{"formula": "SbTe2", "sg": "P-3m1", "xc": "GGA-PBEsol", "lattice constant a [Å]": 4.338, "lattice constant c [Å]": 5.646}
{"formula": "zinc-blende AlAs", "sg": "F-43m", "xc": "GW (G0W0 from PBE)", "calculated band gap [eV]": 1.94, "experiment": "band gap 2.15 eV (zincblende, 300 K, indirect)"}
{"formula": "Sn3Se2Te", "sg": "Immm", "case": "neutral tin vacancy (site 2 of 2), vs. pure elements, 30 atoms/cell", "xc": "GGA-PBE", "remark": "doubtful", "formation energy [eV]": 0.51}
{"formula": "CSi7", "sg": "Pmm2", "case": "indium substituting for carbon, 1 of 4 replaced", "xc": "r²SCAN", "lattice constant a [Å]": 3.725, "lattice constant b [Å]": 7.468, "lattice constant c [Å]": 5.237, "mean distance from the doped site to its 4 nearest neighbours [Å]": 2.541, "change in volume per atom [%]": 5.300}
{"formula": "Li2InAlSe4", "sg": "I-4", "case": "Si substituting for Al, 1 in 4", "xc": "GGA-PBEsol", "substitution energy [eV]": 2.45}
{"formula": "Al4P3As", "sg": "R3m", "case": "(11-20) surface, 9.8 Å film", "xc": "r²SCAN", "calculated band gap [eV]": 1.19}
{"formula": "thortveitite-type Y2Si2O7", "case": "aluminum substituting for silicon, 1 of 6 replaced", "xc": "PET-OMat-S (machine-learned potential)", "substitution energy [eV]": 1.76}
{"formula": "tiemannite (HgSe)", "case": "(110) slab, 11.1 Å thick", "xc": "HSE", "ionization energy [eV]": 5.82, "experiment": "HgSe (F-43m): ionisation energy 5.8 eV (photoelectric threshold)"}
{"formula": "(100) WGeSi surface", "sg": "Cmmm", "case": "4.7 Å thick", "xc": "GGA-PBE", "surface energy [J/m²]": 1.78}
{"formula": "(10-10) hexagonal FeTe surface", "case": "10.7 Å thick", "xc": "GGA-PBE", "magnetic moment [μB per atom]": 1.02}
{"formula": "AlMn2B2 MAB phase", "case": "iron substituting for manganese, 1 of 10 replaced", "xc": "r²SCAN", "density of states within about 0.4 eV of the Fermi level [states/eV per atom]": 0.359, "spin polarisation near the Fermi level [%]": 35.33, "net spin moment of the cell [μB]": 5.722, "largest spin moment on one atom [μB]": 1.674}
{"formula": "C", "sg": "R-3m", "case": "neutral C vacancy (site 2 of 2), 36-atom cell, from the pure elements", "xc": "optB86b-vdW", "remark": "doubtful: it includes the strain energy of another functional's geometry", "formation energy [eV]": 7.83}